Formula	Symmetry	Method	Remark	Formation energy from the elements [eV atom⁻¹]	experiment
hexagonal Mn3 Pt2 Re3	P-6m2, no. 187	revPBE	doubtful: it includes the strain energy of another functional's geometry	-0.13	-
rhombohedral Ge1 N2 Zn1	R3m, no. 160	DFT (PBEsol)	-	-0.14	-
In3Al2As2Sb3	R3m	PBE+D3	-	-0.17	-
orthorhombic Ca1 Sn1	Cmcm, no. 63	revTPSS	doubtful: it includes the strain energy of another functional's geometry	-0.74	formation enthalpy = -38 kcal/mol, or -0.824 eV/atom (298 K)
rhombohedral Cr3 Si4 V1	R3, no. 146	DFT (PBEsol)	-	-0.40	-
cubic Pt1 Sn1 Y1	F-43m, no. 216	r2SCAN meta-GGA	-	-1.14	-
cubic Ag1 Li2 Sb1	Fm-3m, no. 225	DFT (PBEsol)	-	-0.41	-
rhombohedral As1 Ca1 Te3	R-3, no. 148	DFT-LDA	doubtful: it includes the strain energy of another functional's geometry	-0.53	-